Calculated properties

We ran ωB97M-V//r2SCAN+rVV10 on pyridine adsorbed on α-cristobalite SiO2(101) with 2.4 OSiMe3 and 2.4 OH per nm² (adsorbed without dissociation, 0.61/nm²) (remark: not checked against measurements; one of several forms of this termination) and found that its E_ads (negative for stable adsorption) is -0.80 eV.